DFT results

NaLiCO3 (P63/mmc) | r2SCAN | E_form -1.80 eV/atom